Calculated properties

crystal; case; method; remark; result
dried non-crystalline SiO2 with strained, surface-exposed Si and free OH at an areal density of 1.4 nm⁻²; "C atom (in CHO2; bonded to H and 2 O) of reacted HCOOH (split into CHO2 (on Si) and H (on O)), θ = 0.69 nm⁻²"; r²SCAN on r²SCAN+rVV10 geometries; "one small patch, and a learned potential made the glass; the surface is metastable, as it has a lower form; other products may be lower"; Bader charge of C (ground state) 1.63 e
clean Ru(0001); "C atom (in C2H5Ga; bonded to 3 H and C) of reacted GaEt3 (split into C2H5Ga (on Ru) and 2 × C2H5 (on Ru)), θ = 0.99 nm⁻²"; r²SCAN on r²SCAN+rVV10 geometries; "other products may be lower; the hole is probably overscreened in this small cell; a charge-transfer final state, so the main line may lie higher"; "Bader charge of C (with the core hole, counting its charge) -1.09 e; adsorbate's gain of Bader electrons with the core hole (which overstates the charge transfer) 0.71"
bare Si(100), with buckled dimers (p(2×2)); "C atom (bonded to H, 2 C and Hf; one of 5 alike) of intact adsorbed HfCp(NMe2)3, coverage 0.85 per nm²"; r²SCAN on r²SCAN+rVV10 geometries; "partly dissociated, with a bond stretched by over 18%; less sure, as electrons probably drifted into a level that the hole pulls down"; "Bader charge of C (with the core hole, counting its charge) -1.30 e; adsorbate's gain of Bader electrons with the core hole (which overstates the charge transfer) 0.33"